Simulation summary

Compound & Space group & Case & Method & Substitutional energy [eV] \\
\hline
La$_{2}$IrAgSb$_{2}$ & R3m, rhombohedral & Mg$_{Ag}$, 1 of 4 replaced & PBE & 0.79 \\